Simulation summary

CuPS [Pnma, no. 62], (010) facet, slab thickness = 5.3 Å by DFT (r2SCAN) => specific surface energy 0.5 J m-2
AlAs<sub>5</sub>BGa<sub>3</sub> [Imm2, no. 44], (100) facet, slab thickness = 3.8 Å by hybrid DFT (HSE06) (remark: doubtful: it includes the strain energy of another functional's geometry) => specific surface energy 0.5 J m-2
Ba<sub>2</sub>CuO<sub>3</sub> [Immm, no. 71], (100) facet, slab thickness = 5.6 Å by MS-PBEl (remark: doubtful: it includes the strain energy of another functional's geometry) => specific surface energy 1.2 J m-2
Ta5Rh [P4/mmm], (110) surface, 6.9 Å film by PET-OMAD-S (machine-learned potential) => specific surface energy 2.6 J m-2
CuHfPd<sub>2</sub> [I4/mmm, no. 139], (100) facet, slab thickness = 5.9 Å by DFT (PBEsol) => specific surface energy 2.3 J m-2
TiCu2Ga [Fm-3m], (110) surface, 8.4 Å film by DFT (PBEsol) => specific surface energy 1.8 J m-2
BaAu2GaAl [P4/nmm], (100) surface, 9.2 Å film by DFT (r2SCAN) => specific surface energy 0.8 J m-2
CdK<sub>2</sub>S<sub>4</sub>Sn [C2, no. 5], (100) facet, slab thickness = 10.6 Å by DFT (r2SCAN) => specific surface energy 0.3 J m-2
Ta2Co3Au2 [R-3m], (0001) surface, 19.9 Å film by hybrid DFT (HSE06) (remark: doubtful: it includes the strain energy of another functional's geometry) => specific surface energy 1.3 J m-2
ordered In<sub>0.5</sub>Ga<sub>0.5</sub>As [Amm2, no. 38], (010) facet, slab thickness = 8.2 Å by DFT (PBEsol) => specific surface energy 0.4 J m-2
ordered In<sub>0.6</sub>Ga<sub>0.4</sub>As [C2, no. 5], (100) facet, slab thickness = 18.7 Å by r²SCAN+D3(BJ) => specific surface energy 1.1 J m-2
Hf3ZrBi2As2 [P3m1], (11-20) surface, 3.9 Å film by hybrid DFT (HSE06) (remark: doubtful: it includes the strain energy of another functional's geometry) => specific surface energy 0.9 J m-2
HfCu2Al [P63/mmc], (10-10) surface, 7.2 Å film by PET-OMat-S (machine-learned potential) => specific surface energy 2.1 J m-2
HfN<sub>4</sub>NbZr<sub>2</sub> [P4/mmm, no. 123], (110) facet, slab thickness = 11.2 Å by PET-OMat-S (machine-learned potential) => specific surface energy 1.1 J m-2
Sc5Sb4Te [I4/m], (001) surface, 8.7 Å film by DFT (r2SCAN) => specific surface energy 0.6 J m-2
GeHf<sub>6</sub>Sn<sub>2</sub> [P-62m, no. 189], (10-10) facet, slab thickness = 6.5 Å by DFT (r2SCAN) => specific surface energy 2.0 J m-2